Computed values

1. pre-reaction complex of the gas-phase protolysis TaI5 + (CH3)3CNH2 → Ta((CH3)3CNH)I4 + HI, singlet state: ωB97X-D3(BJ) H–I separation for the bond created by the reaction 2.96 Å, H-I Mayer bond order (bond formed by the reaction) 0.00
2. SiH2INH2 + NH3 → SiH2(NH2)2 + HI protolysis transition state in the gas phase, step 1 of 2 along the singlet reaction coordinate: ωB97X-D3(BJ) H–I separation for the bond created by the reaction 2.78 Å, H-I Mayer bond order (bond formed by the reaction) 0.03